Calculated properties

a monoclinic Zr₅NbC₅(100) slab in C2/m (9.8 Å film) was studied in r2SCAN+SOC (remark: doubtful: it includes the strain energy of another functional's geometry), where its surface energy equals 3.61 J/m².
a monoclinic BaCoTe₂O₈(100) slab in C2/m (8.5 Å film) was studied in HISS (remark: doubtful: it includes the strain energy of another functional's geometry), where its surface energy equals 0.99 J/m².
Within PBEsol, a tetragonal Ir₈Pt(100) slab in I4/mmm (4.1 Å film) is found to have a surface energy of 3.33 J/m².
Within r²SCAN, a rhombohedral Sr₂AsCl(112̄0) slab in R3̄m (8.9 Å film) is found to have a surface energy of 0.72 J/m².